DFT results

1. amorphous InGaZnO<sub>4</sub> quenched at 270 K/ps, Zn atom (neighbours O at 1.99, 2.00 and 2.17 Å; H at 1.73 Å; nearest metal Zn at 2.72 Å; 1.73 Å from the defect) at an O vacancy holding one H (charge -1; as H on metal; the missing O was bonded to 2 In and 2 Zn; nearest metals Zn at 1.8 Å, In at 2.1 Å, Zn at 2.1 Å, In at 2.4 Å and Ga at 3.3 Å): r2SCAN ΔSCF (remark: not checked against measurements; a learned potential made the glass; it may ionize in a larger cell; metals trap two of the electrons, and in HSE06 such forms are almost never as stable as charge +1; without the cell's charged background, about 0.2 eV higher per unit of positive charge) core-level Zn 2p binding-energy shift (relative to its element's mean in the defect-free film) 0.25 eV